Cs2TiBr5I in I4mm, neutral Cs vacancy, 36-atom cell, from the pure elements by DFT-PBEsol -> E_form 4.41 eV